[NbO(C3H2O4)(OH)2(H2O)]- (solvent: water), distorted octahedral, singlet, ligand bound by 2 carboxyl O; ligand, in any protonation state: malonate | B3LYP-D4/C-PCM with no outer waters | internuclear distance between the most positively charged H and the O bonded to it 0.971 angstrom | zero-point energy 280.5 kJ/mol | co-ordination number of the niobium centre 6
[Bi(C2H3N3)(OH)(H2O)4]2+ (solvent: water), pentagonal pyramidal, singlet, ligand bound by 1 ring N, protonated at ring N; ligand, in any protonation state: 1,2,4-triazole | B3LYP-D4/C-PCM with no outer waters | internuclear distance between the most positively charged H and the O bonded to it 0.972 angstrom | zero-point energy 451.7 kJ/mol | co-ordination number of the bismuth centre 6
aqueous-phase [Co(HO2)(O2)(H2O)4], octahedral, quintet, ligand bound by 2 O, protonated at O; ligand, in any protonation state: peroxide | B3LYP-D4/C-PCM with no outer waters (remark: a ligand is largely a radical, so the oxidation state is only formal) | internuclear distance between the most positively charged H and the O bonded to it 0.971 angstrom | zero-point energy 313.2 kJ/mol | co-ordination number of the cobalt centre 6
aqueous species Ce(NH2OH)(H2O)7³⁺, dodecahedral, doublet, ligand bound by 1 O on N, protonated at amine N; ligand, in any protonation state: hydroxylamine | B3LYP-D4/C-PCM with no outer waters | internuclear distance between the most positively charged H and the O bonded to it 0.971 angstrom | zero-point energy 547.8 kJ/mol | co-ordination number of the cerium centre 8
aqueous [Fe(C4H5O6)(H2O)4]²⁺, octahedral, sextet, ligand bound by 1 alcohol OH and 1 carboxyl O, protonated at alcohol O, carboxyl O and coordinated alcohol O; ligand, in any protonation state: L-tartrate | B3LYP-D4/C-PCM with no outer waters | internuclear distance between the most positively charged H and the O bonded to it 0.973 angstrom | zero-point energy 537.4 kJ/mol | co-ordination number of the iron centre 6
[ScF4(H2O)2]- (solvent: water), singlet state, octahedral geometry | B3LYP-D4/C-PCM with no outer waters | internuclear distance between the most positively charged H and the O bonded to it 0.970 angstrom | zero-point energy 143.2 kJ/mol | co-ordination number of the scandium centre 6
[MoCl(OH)4(H2O)]- (solvent: water), distorted octahedral, triplet | B3LYP-D4/C-PCM with no outer waters | internuclear distance between the most positively charged H and the O bonded to it 0.971 angstrom | zero-point energy 203.3 kJ/mol | co-ordination number of the molybdenum centre 6
[B(C3H2O4)(OH)2]- (solvent: water), tetrahedral, singlet, ligand bound by 2 carboxyl O; ligand, in any protonation state: malonate | B3LYP-D4/C-PCM with no outer waters | internuclear distance between the most positively charged H and the O bonded to it 0.967 angstrom | zero-point energy 231.6 kJ/mol | co-ordination number of the boron centre 4